First-principles data

MgLa2Y (space group P4mm), +1.6% biaxial strain in the (001) plane, other dimensions held / r²SCAN / average nearest-neighbor distance: 3.452 Å / d_min(Y–first shell): 3.312 Å / longest Y bond length in the first coordination shell: 3.839 Å
Al2B4N5P (space group R3) / N12 / volume per atom: 9 A^3/atom
SnInMg2Sr (space group I4mm, No. 107), under +3.6% shear between [110] and [001] / WC / theoretical VBM–CBM gap: 0.0 eV
Cs2Hg2Br2ICl3 (space group Pm) / PBEsol+D3 / average electron effective mass: 0.46 m_e
Ag9Au (space group P4/mmm) / HSE06 / formation energy: 0.0 eV per atom
BS (space group Fmm2, No. 42), lattice fixed to that of BSe / r2SCAN+D3(BJ) / theoretical VBM–CBM gap: 1.8 eV [expt.: BS (rhombohedral (r-BS), R-3m): optical gap 3.1 eV (powder, absorption onset at 400 nm, p-type, UV-vis absorption)]
GaRuTi (space group P-62m, No. 189) / PET-OMat-S (machine-learned potential) / softest optical mode frequency at q = 0 (negative if unstable): 89.44 cm-1
PbCdCu2S4 (space group I-42m, No. 121) / PBEsol / DOS within ~0.2 eV of E_F: 0.257 states/eV per atom / G_VRH: 20.77 GPa / Hill Young's modulus E_H: 56.58 GPa / elastic tensor component C11: 85.14 GPa / elastic tensor component C12: 60.48 GPa / elastic tensor component C13: 59.81 GPa